Computed values

| compound | symmetry | theory | B0 [GPa] |
|---|---|---|---|
| Cu₂InS₆Sn₂Y | C2 | MACE-MPA-0 (machine-learned potential) | 30 |
| BaIn₄Pt₂Sr | P-1 | SevenNet-l3i5 (machine-learned potential) | 39 |
| Co₃IrNi | R3m | MACE-MPA-0 (machine-learned potential) | 226 |
| Cl₅Cs₂Ni | I4mm | r2SCAN | 12 |
| BCSc₂Ta | C2 | PBEsol | 126 |
| Ir₂V₅Zr | P-4m2 | PET-MAD-S 1.6 (machine-learned potential) | 189 |
| Co₈InMn₄Zn₃ | Pm-3m | PBEsol | 203 |
| PtNi4Cu4 | I4/mmm | EAM (force field) | 169 |
| CdCs₂HgLi₂Se₄ | C222 | N12 | 22 |
| Co2Pd2Ni | I4mm | EAM (force field) | 173 |
| Al₃AsInP₃ | Pm | PBEsol | 78 |
| Ca₃N₃W | P6₃/m | PBEsol | 71 |
| Cu₂Fe₃Ni₃ | Cmmm | HSE06 | 97 |
| Al₅O₃₆Sc₃Y₁₆ | P1 | r2SCAN | 131 |
| V5W4Ru | P4/mmm | PBEsol | 269 |
| Hg₂Te₃Zn | Cc | PBEsol | 44 |